Simulation summary

Within r²SCAN, SiGe in P3m1, trigonal (under biaxial strain of +4.5% in the (0001) plane, other dimensions fixed) is found to have a wavenumber of the lowest-lying optical phonon at the Brillouin zone centre (negative if imaginary) of 61.38 cm-1.
TaMoC2 in P-6, hexagonal (in the unit cell of TaNbC2) was studied in HSE06, where its calculated VBM–CBM gap equals 0.0 eV.